Simulation summary

La2Cu6P3 (P31m, #157), neutral P antisite on the Cu site (P_Cu) (7-fold site), 33-atom host supercell, chemical potentials taken from the elemental phases
functional: r2SCAN
formation enthalpy: 0.41 eV

Co4NiVS8 (R3m, #160), neutral Ni antisite on the S site (Ni_S) (next to 4 Co), 28-atom host supercell, chemical potentials taken from the elemental phases
functional: PBEsol
formation enthalpy: 3.14 eV

SnGe3(1 0 0) slab (P2/m, #10), slab thickness 6.8 Å, H-passivated
functional: HSE06
remark: doubtful: a label or description may not fit the structure that was computed
calculated band gap: 0.71 eV

Ba2IrO3(1 0 0) slab (Immm, #71), slab thickness = 7.7 Å
functional: HSE03
remark: doubtful: it includes the strain energy of another functional's geometry
surface energy per unit area: 1.07 J m-2

W2MoAl3N6 (P3m1, #156), neutral N vacancy (V_N) (site 4 of 6), 48-site supercell
functional: HSE06
remark: doubtful
total spin moment per cell: 3.094 Bohr magnetons

Pt2PdAu9 (P4/mmm, #123), neutral Pt vacancy (V_Pt), 24-atom host supercell, chemical potentials taken from the elemental phases
functional: HSE06
remark: doubtful: it includes the strain energy of another functional's geometry
formation enthalpy: 0.39 eV

Ti3Nb13 (Amm2, #38), Mo at the Ti position (Mo_Ti) (next to 12 Nb and 2 Ti), 1/6 substitution
functional: PBEsol
density of states within about 0.4 eV of the Fermi energy: 1.431 states/eV per atom

Pt8Pd(1 1 0) slab (I4/mmm, #139), slab thickness = 17.6 Å
functional: HSE06
remark: doubtful: it includes the strain energy of another functional's geometry
surface energy per unit area: 1.99 J m-2

CaPd2Au4 (I4/mmm, #139), Cd at the Au position (Cd_Au), 1/16 substitution
functional: r2SCAN+SOC
remark: doubtful: it includes the strain energy of another functional's geometry
energy of substitution: -0.25 eV

In3AsS3 (Cm), (010) surface, 4.0 Å film
functional: PBEsol
surface energy per unit area: 0.30 J m-2

Sc3MnC3 (Cmcm, #63)
functional: HSE06
density of states within about 0.4 eV of the Fermi energy: 0.396 states/eV per atom

Cd3Zn4Te7 (R3m)
functional: SevenNet-l3i5 (machine-learned potential)
elastic constant C44: 13.46 GPa
νH: 0.323